compound; space group; case; theory; remark; reduction in lattice thermal conductivity at 300 K [%]; 1/κ_defective − 1/κ_pristine at 300 K [m K/kW]
cubic BP; -; titanium interstitial defect, charge state +1, 3 unpaired electrons, free-carrier scattering neglected, defect concentration 1 × 10²⁰ cm⁻³; r2SCAN + T-matrix and Boltzmann transport; "this method missed its lab check on dopants that give free carriers; leaves out scattering by the defect's spin or reorientation"; 61; 3.4
zinc-blende BN; -; substitutional lanthanum on the boron site, q = +2, n_def = 1 × 10²⁰ cm⁻³, no scattering by free carriers; PBEsol (partly with r2SCAN force constants) + T-matrix and Boltzmann transport; "the same calculation in r2SCAN missed its lab check on dopants that give free carriers; the defect's scattering is probably a little low; from a small supercell, whose images affect the defect strongly"; 70; 2.7
periclase (MgO); -; copper interstitial defect, net charge +2, 1 unpaired e⁻, 1E20 defects/cc, free-carrier scattering omitted; PBEsol (partly with r2SCAN force constants) + T-matrix and Boltzmann transport; "the same calculation in r2SCAN missed its lab check on dopants that give free carriers; the defect's scattering is probably a little low; leaves out scattering by the defect's spin or reorientation; may not be converged in the phonon mesh; rough, as an atom is too loosely held to be harmonic; sensitive to a small gap between the defect's levels"; 45; 15
Al1 Sb1; F-43m; substitutional germanium on the aluminum site, 1×10²⁰ cm⁻³ defects in the -1 charge state, Ge displaced on relaxation into an interstitial–vacancy-like pair, without phonon–carrier scattering; r2SCAN + T-matrix and Boltzmann transport; "this method missed its lab check on dopants that give free carriers; the defect's scattering is probably a little low"; 71; 39
zinc-blende GeSi; F-43m; interstitial C, ordered model, charge +1, 1 unpaired electron, no free-carrier scattering, 1e20 defects/cm³; HSE06 (partly with r2SCAN force constants) + T-matrix and Boltzmann transport; "the same calculation in r2SCAN missed its lab check on dopants that give free carriers; leaves out scattering by the defect's spin or reorientation; from a small supercell, whose images affect the defect strongly; the real, disordered material conducts heat much less well"; 64; 14
β-Ga2O3; C2/m; interstitial N, neutral, 1 unpaired electron, 1e20 defects/cm³, averaged over directions; PBEsol (partly with r2SCAN force constants) + T-matrix and Boltzmann transport; "the same calculation in r2SCAN missed its lab check; leaves out scattering by the defect's spin or reorientation; probably a little high, from the phonon mesh"; 11; 7.3
4H-SiC; -; substitutional molybdenum on the silicon site, 4H, Si(k) site, charge state +1, 1 unpaired electron, free-carrier scattering neglected, defect concentration 1×10²⁰ cm⁻³, directionally averaged; HSE06 (partly with r2SCAN force constants) + T-matrix and Boltzmann transport; "the same calculation in r2SCAN missed its lab check on dopants that give free carriers; the defect's scattering is probably a little low; leaves out scattering by the defect's spin or reorientation; rough, as its electronic state depends on the k-points; the force constants are rough"; 65; 4.0
cubic In2O3; -; substitutional silicon on the oxygen site, 1×10²⁰ cm⁻³ defects in the +4 charge state, Si displaced on relaxation into an interstitial–vacancy-like pair, without phonon–carrier scattering; HSE06 (partly with r2SCAN force constants) + T-matrix and Boltzmann transport; "the same calculation in r2SCAN missed its lab check on dopants that give free carriers; the defect's scattering is probably a little low"; 50; 77
zinc-blende GaAs; -; zinc interstitial defect, net charge +1, 1 unpaired e⁻, 1E20 defects/cc, free-carrier scattering omitted; HSE06 (partly with r2SCAN force constants) + T-matrix and Boltzmann transport; "the same calculation in r2SCAN missed its lab check on dopants that give free carriers; the defect's scattering is probably a little low; leaves out scattering by the defect's spin or reorientation; from a small supercell, whose images affect the defect strongly"; 41; 15
wurtzite ZnO; P63mc; Mn on Zn's site, charge +1, 4 unpaired electrons, no free-carrier scattering, 1e20 defects/cm³, averaged over directions; r2SCAN + T-matrix and Boltzmann transport; "this method missed its lab check on dopants that give free carriers; the defect's scattering is probably a little low; leaves out scattering by the defect's spin or reorientation"; 24; 6.7
sphalerite ZnSe; -; substitutional germanium on the zinc site, q = +2, n_def = 1 × 10²⁰ cm⁻³, no scattering by free carriers; r2SCAN + T-matrix and Boltzmann transport; "this method missed its lab check on dopants that give free carriers; the defect's scattering is probably a little low; the change in the bonds probably reaches beyond the atoms calculated"; 20; 13
zinc-blende AlAs; -; substitutional nickel on the aluminum site, neutral charge state, spin moment 3 μ_B, defect density 1×10²⁰ cm⁻³; HSE06 (partly with r2SCAN force constants) + T-matrix and Boltzmann transport; "the same calculation in r2SCAN missed its lab check; leaves out scattering by the defect's spin or reorientation"; 53; 11